## Mo(CO)6 adsorbed on α-quartz SiO2(0001) with 9.7 geminal silanols per nm², coverage 0.70 per nm², intact
r2SCAN+rVV10 results
Q$_{Bader}$(adsorbate), net: -0.01 e
adsorbate-induced shift of the vacuum level: -0.07 eV

## CoAl in Pm-3m, free-standing 2.4 nm thick (110) film, 12 atomic layers
r2SCAN on rescaled PBEsol geometries results
remark: this method missed its lab check on elements' work functions
work function Φ: 4.90 eV

## H-covered Si(111), reaction SiCl4(g) + H* → SiCl3* + HCl(g) (exchange with a surface group; the two bonds swap partners) at a surface Si atom, 1.15 nm² cell
r2SCAN+rVV10 results
Si-Si distance at the transition state (a bond that the reaction forms): 2.89 Å
TS bond length of the new Cl-H bond: 1.78 angstrom
TS bond length of the scissile Si-Cl bond: 2.79 angstrom
TS bond length of the scissile Si-H bond: 1.82 angstrom
transition-state ν$_{imag}$ (lower bound): 751 cm^-1

## reaction Ti(N(CH3)2)2(NH)* → Ti(N(CH3)2)2N* + H* on N/Ti-terminated TiN(100)
harmonic transition-state theory on r2SCAN+rVV10//rev-vdW-DF2 results
remark: the same calculation in rev-vdW-DF2 missed its lab check on barriers
lg(k$_{fwd}$/s⁻¹) at 200 °C: 0.7
lg(k$_{fwd}$/s⁻¹) at 300 °C: 2.7
lg(k$_{fwd}$/s⁻¹) at 400 °C: 4.1
300 °C reverse rate constant per site at unit coverages, log10(k/s⁻¹): 6.4

## gas-phase dissociation SiF3(NHtBu) → SiF2(NHtBu) + F
B2GP-PLYP-D3(BJ)//ωB97X-D3(BJ) results
remark: not checked against measurements
BDE at 0 K: 6.97 eV

## single gas-phase pair of neutral F and Ca atoms, lowest electronic state found, relative to the separate atoms
scalar-relativistic PBE0 results
remark: not checked against measurements
interaction energy at a separation of 1.5 Å: -2.339 eV
interaction energy at a separation of 1.6 Å: -4.010 eV

## orthorhombic ZrPdSi in Pnma, r2SCAN structure, axes b < a < c
PBEsol + Boltzmann transport with a constant mean free path results
remark: the same calculation in r2SCAN missed its lab check
effective carrier density derived from the magnitude of the averaged Hall coefficient at 295 K: 0.347 ×10²² cm⁻³
Hall mobility μ$_{H}$ at 295 K per nanometer of mean free path: 1.33 cm² V⁻¹ s⁻¹

## Pt, substitutional silicon dopant
PBEsol results
remark: this method missed its lab check
change in defect formation energy at -1.5% volumetric strain under hydrostatic deformation: -71 meV
change in defect formation energy at +1.5% volumetric strain under hydrostatic deformation: 64 meV
change in defect formation energy at -2% biaxial strain in the (111) plane: -90 meV
change in defect formation energy at +2% biaxial strain in the (111) plane: 47 meV
strain-induced shift in formation energy, uniaxial stress along [100], ε = -1%: -14 meV
strain-induced shift in formation energy, uniaxial stress along [100], ε = +1%: 0 meV